First-principles data

Compound; Case; Functional; Result
the 180° domain wall on (100) in polar orthorhombic (Pca21) ZrO2; with the tetragonal pattern reversed and the polar layers in register, strained across the polar axis by 0% along a and -3% along b; r2SCAN+rVV10; "average zirconium bond length within a domain 2.149 Å; l_av(Zr), domain wall 2.161 Å; mean bond length l_av of Zr at the top of the barrier to domain-wall motion 2.167 Å"
the 180° domain wall on (010) in polar orthorhombic (Pca21) Zr0.964Si0.036O2; with the tetragonal pattern reversed and the polar layers in register, which is locally Pbca, one random arrangement of 168 sites; r2SCAN+rVV10; "average zirconium bond length within a domain 2.167 Å; average silicon bond length within a domain 1.744 Å; l_av(Zr), domain wall 2.159 Å"